We ran vdW-DF2 on a V_{Ti}⁰ center (15-fold site) in orthorhombic Ti3Ni2Si3 [Cmcm, orthorhombic] (periodic cell with 48 atoms) and found that its DOS near E_F (about ±0.4 eV) is 0.685 states/eV per atom.
When cubic Pd15WAl32 [Im-3m, cubic] is calculated with revTPSS (remark: doubtful), the DOS near E_F (about ±0.4 eV) is 0.376 states/eV per atom.
When a V_{Al}⁰ center in hexagonal Ti4AlSnC2 [P-6m2, hexagonal] (periodic cell with 32 atoms) is calculated with HISS, the DOS near E_F (about ±0.4 eV) is 0.377 states/eV per atom.
We ran DFT (LDA) on Zr4PtGa [P4/mcc] and found that its DOS near E_F (about ±0.4 eV) is 1.260 states/eV per atom.
We ran HISS on monoclinic AuInSn [Cm, monoclinic] and found that its DOS near E_F (about ±0.4 eV) is 0.309 states/eV per atom.
We ran r2SCAN+SOC on tetragonal Ba4SnP [P4/mmm, tetragonal] and found that its DOS near E_F (about ±0.4 eV) is 0.498 states/eV per atom.
We ran BEEF-vdW on hexagonal Mg3Y3PdAgAl [P-6, hexagonal] (remark: doubtful) and found that its DOS near E_F (about ±0.4 eV) is 0.757 states/eV per atom.
When V2Te3 [R-3] is calculated with DFT-HSE06 (remark: not the ground state; doubtful: the cell isn't fully relaxed), the DOS near E_F (about ±0.4 eV) is 0.346 states/eV per atom, the spin polarization near the Fermi level is 58.72 % and the maximum spin magnetic moment on a single atom is 2.533 Bohr magnetons.